Calculated properties

| Crystal | Symmetry | System | Functional | Result |
|---|---|---|---|---|
| Ge2SnSiO8 | Pmmm | - | LDA | conduction-band effective mass 0.26 mₑ |
| Ba2CaTaO6 | C2/m | -0.5% biaxial strain in the (001) plane | PBEsol | average volume per atom 15.0 Å3/atom |
| LaNiO2 | P4/mmm | - | HSEsol | average volume per atom 12.8 Å3/atom |
| Pb4ZnS5 | R-3m | - | PBEsol | formation energy from the elements -0.51 eV atom⁻¹ |
| In2BSbAs2 | Imm2 | - | r²SCAN | N(E) within ~0.2 eV of EF 0.108 states/eV per atom |
| VSeTe | P-3m1 | - | PBEsol+DMFT | max. long-lived d moment (PM state) 0.738 μ_B; largest equal-time local magnetic moment of any d shell 1.982 μ_B; quasiparticle mass renormalization 1.721 |
| ZrIrCuIn | F-43m | - | PBEsol | frequency of the lowest Γ-point optical mode (negative values denote imaginary frequencies) 91.57 cm-1 |
| Hf3Co2Cu3 | P-62m | - | AM05 | calculated energy gap 0.00 eV |